First-principles data

CuIrLa2Mg4 in Amm2, neutral interstitial O atom (O_i), 24 atoms per supercell by HSE → D(E) averaged from about 0.4 eV below to about 0.4 eV above EF 0.446 states/eV per atom